Calculated properties

We ran HSE06 hybrid DFT on HfTiCoNi (space group Amm2) and found that its volume per atom is 14.5 A^3/atom. We ran optB86b-vdW on In6SbAs5 (space group Cm) and found that its electronic density of states near the Fermi level (within about 0.4 eV) is 0.088 states/eV per atom. When EuPtAgGe2 (space group I-4m2) is calculated with r2SCAN meta-GGA (remark: not the ground state), the lowest optical-branch frequency at the BZ center (negative for an imaginary mode) is 37.78 cm⁻¹. When RbClF2 (space group R-3m) is calculated with DFT (PBEsol), the length of lattice vector a is 4.598 Å, the length of lattice vector c is 16.99 Å, the theoretical density is 2.545 g cm⁻³, the mean nearest-neighbour distance is 2.106 Å and the average bond length from Cl to its 2 closest atoms is 1.867 Å.